Computed values

We ran r2SCAN on Cu₂HgS₃SeSi in No. 8 and found that its root-mean-square displacement of Cu along one axis at 0 K is 0.054 Å, its root-mean-square displacement of Hg along one axis at 0 K is 0.044 Å, its root-mean-square displacement of Si along one axis at 0 K is 0.048 Å, its root-mean-square displacement of Se along one axis at 0 K is 0.042 Å and its root-mean-square displacement of S along one axis at 0 K is 0.050 Å.

We ran r2SCAN+U shifted to the HSE06 gap on CaLaO₆Ti₂ in No. 7 and found that its coefficient of direct absorption for 589 nm light is 7.1 per μm.

We ran r2SCAN+SOC on C₂₂H₂₂MnN₈O₆S₂ in No. 2 and found that its magnetocrystalline anisotropy K is 0.0016 MJ/m³ and its E_MCA is 0.0064 meV per magnetic atom.

We ran r2SCAN with HSE06 band edges on Al on the Ge site in Al₂GeO₆Sr in No. 15 (growth conditions giving the lowest defect formation energy) (remark: further charges may be stable) and found that its formation energy (E_F = E_g/2) is 0.79 eV.

We ran r2SCAN+rVV10 on P-62m Pd2Ge(10-10) on I-42d CuAlS2(101) and found that its interfacial dipole is -0.31 eV.

We ran r2SCAN+SOC on CoPd₃Pt₄ in No. 139 and found that its magnetocrystalline anisotropy K is 5.08 MJ/m³, its E_MCA is 3.7 meV per magnetic atom, its μ₀H_K is 26 T, its κ (magnetic hardness) is 5.24 and its upper limit of the energy product is 46 kJ/m³.

We ran r2SCAN on the 197Au Mössbauer spectrum of Au₂Pt₃ in No. 166 and found that its Mössbauer quadrupole splitting of gold is -0.26 mm/s, its V_zz(Au) is -2.49 ×10²¹ V/m² and its quadrupole asymmetry parameter for gold is 0.00.

We ran r2SCAN on AuGe₃Pd₄Y₂ in No. 115 and found that its V_zz(Au) is -8.90 ×10²¹ V/m², its quadrupole asymmetry parameter for gold is 0.00, its abs(C_Q) for Au is 118 MHz and its Au NQR frequency ν_NQR (highest line) is 58.9 MHz.

When cubic AlP(110) grown on skutterudite IrSb₃(110) is calculated with r2SCAN+rVV10 with HSE06 band edges, the VBO (AlP relative to IrSb₃) is -1.33 eV and the CBO (AlP relative to IrSb₃) is 0.24 eV.

We ran r2SCAN+SOC on GdO₂Rb in No. 166 and found that its m_L(Gd) with spins along the a direction is 0.016 μ_B and its gadolinium orbital moment m_orb for the [0.16 0.32 1] spin direction is 0.018 μ_B.

When V6MnAl in Pm-3 is calculated with r2SCAN, the T_CW is -241 K.

When melt-quenched amorphous Co-B-Si (35 at.% B and 9 at.% Si, balance Co) is calculated with r2SCAN (remark: a learned potential made the glass), the Young's modulus (Y) is 193.026 GPa.

We ran r2SCAN on CoNbPt₂ in No. 59 and found that its quadrupole asymmetry parameter for cobalt is 0.51.

When Cu2Al2TeSe3 in C2 is calculated with r2SCAN, the Cu a-axis RMS displacement at 298 K is 0.127 Å, the rms vibrational amplitude of Cu in the b direction at 298 K is 0.131 Å, the 298 K rms displacement ⟨u_c²⟩^(1/2) of copper atoms is 0.130 Å, the Al a-axis RMS displacement at 298 K is 0.097 Å, the rms vibrational amplitude of Al in the b direction at 298 K is 0.099 Å and the 298 K rms displacement ⟨u_c²⟩^(1/2) of aluminum atoms is 0.100 Å.

We ran r2SCAN on the 193Ir Mössbauer spectrum of HfIrSc in No. 62 and found that its Mössbauer quadrupole splitting of iridium is 3.66 mm/s, its V_zz(Ir) is 23.6 ×10²¹ V/m² and its quadrupole asymmetry parameter for iridium is 0.22.

When a bilayer with Bi₂Se₃ on top of InSe is calculated with r2SCAN+rVV10 with HSE06 band edges, the CBO (Bi₂Se₃ relative to InSe) is -1.424 eV.

We ran r2SCAN+U shifted to the HSE06 gap on CeCl₂F in No. 15 and found that its refractive index in the long-wavelength limit is 1.70, its high-frequency dielectric constant is 2.90, its index of refraction at 589 nm is 1.72, its long-wavelength Δn is 0.060, its Δn at 589 nm is 0.064 and its Abbe value is 60.

When La4Ag3Au2 in P-3m1 is calculated with r2SCAN, the V_zz(Au) is -5.59 ×10²¹ V/m², the quadrupole asymmetry parameter for gold is 0.00, the abs(C_Q) for Au is 73.9 MHz and the Au NQR frequency ν_NQR (highest line) is 36.9 MHz.

When AsO₆PtSr in No. 149 is calculated with r2SCAN, the spin-wave exchange stiffness D is 147 meV Å² and the magnetic exchange stiffness (A_ex) is 0.49 pJ/m.

When the 119Sn Mössbauer spectrum of Bi₅La₈Sn in No. 82 is calculated with r2SCAN+rVV10, the δ_IS (Sn, rel. to CaSnO₃ or SnO₂) is 1.89 mm/s, the Mössbauer quadrupole splitting of tin is -0.41 mm/s, the V_zz(Sn) is 4.93 ×10²¹ V/m² and the quadrupole asymmetry parameter for tin is 0.00.

We ran HSE06+SOC on holes in As₄Se₇Sn in No. 164 and found that its highest power factor normalised by the relaxation time at 300 K is 9.8 ×10¹⁰ W/(m K² s), its highest power factor normalised by the relaxation time at 600 K is 14 ×10¹⁰ W/(m K² s) and its highest power factor normalised by the relaxation time at 900 K is 21 ×10¹⁰ W/(m K² s).

We ran r2SCAN on the 189Os Mössbauer spectrum of AgOsTh₂ in No. 11 and found that its Os quadrupole interaction eQV_zz is -17.87 mm/s, its V_zz(Os) is -25.1 ×10²¹ V/m² and its quadrupole asymmetry parameter for osmium is 0.28.

We ran r2SCAN on the 197Au Mössbauer spectrum of AuBa₆Pt₃ in No. 11 and found that its Mössbauer quadrupole splitting of gold is -0.63 mm/s, its V_zz(Au) is -5.92 ×10²¹ V/m² and its quadrupole asymmetry parameter for gold is 0.18.

We ran GW (G0W0 from r2SCAN) on Cu₂S₂SeSi in No. 44 and found that its calculated energy band gap is 1.4 eV.